Simulation summary

According to r²SCAN, hexagonal CaHfPt2As2 (P63/mmc, No. 194) has a formation energy per atom of -1.10 eV per atom.

At the r²SCAN level, Heusler Co2HfAl shows a formation energy per atom of -0.55 eV per atom.

At the r²SCAN level, monoclinic CuAuO2 (C2/m, No. 12) shows a formation energy per atom of -0.46 eV per atom.

According to r²SCAN, cubic Ba4SrBi3O12 (Im-3m, No. 229) has a formation energy per atom of -2.12 eV per atom.

At the r²SCAN+rVV10 level, Ag2PbPdBr8 (P2/m) shows a formation energy per atom of -0.49 eV per atom.

According to r²SCAN, tetragonal YSc2Mg (P4mm, No. 99) has a formation energy per atom of 0.00 eV per atom.

According to r²SCAN, orthorhombic Ni6Zn5Ge (Cmmm, No. 65) has a formation energy per atom of -0.25 eV per atom.

At the r²SCAN level, Co4Ga (I4/m) shows a formation energy per atom of -0.03 eV per atom.

According to r²SCAN+rVV10, tetragonal Na2ZnSiTe4 (I-42m, No. 121) has a formation energy per atom of -0.61 eV per atom.

According to r²SCAN, tetragonal Na4US5 (I4/m, No. 87) has a formation energy per atom of -1.45 eV per atom.

At the r²SCAN level, cubic La6Sn2C (Fm-3m, No. 225) shows a formation energy per atom of -0.58 eV per atom.

At the r²SCAN+rVV10 level, orthorhombic C5H9N2O8Sm (C2221, No. 20) shows a formation energy per atom of -1.08 eV per atom.

According to r²SCAN+rVV10, CsHF (I4/mmm) has a formation energy per atom of -1.91 eV per atom.

At the r²SCAN level, orthorhombic Eu3Pd4P4 (Pmmm, No. 47) shows a formation energy per atom of -1.12 eV per atom.

At the r²SCAN level, cubic VMn2As (Fm-3m, No. 225) shows a formation energy per atom of -0.11 eV per atom.

At the r²SCAN level, rhombohedral Sr2Ag6Al3 (R-3c, No. 167) shows a formation energy per atom of -0.29 eV per atom.

At the r²SCAN level, SrPtAl (P213) shows a formation energy per atom of -0.94 eV per atom.

At the r²SCAN level, SrAu4Al4 (I4/m) shows a formation energy per atom of -0.61 eV per atom.

According to r²SCAN+rVV10, triclinic C10H16MoN6 (P-1, No. 2) has a formation energy per atom of -0.07 eV per atom.

At the r²SCAN+rVV10 level, orthorhombic K2LiCaBr5 (Cmc21, No. 36) shows a formation energy per atom of -2.05 eV per atom.

According to r²SCAN, tetragonal Hf2NiPt9 (P4/mmm, No. 123) has a formation energy per atom of -0.80 eV per atom.

According to r²SCAN+rVV10, rhombohedral Li2NbI6 (R-3, No. 148) has a formation energy per atom of -0.92 eV per atom.

According to r²SCAN+rVV10, monoclinic LaAcI4 (P2/m, No. 10) has a formation energy per atom of -1.56 eV per atom.

According to r²SCAN+U, NiRhIrO6 (P-31c) has a formation energy per atom of -0.91 eV per atom.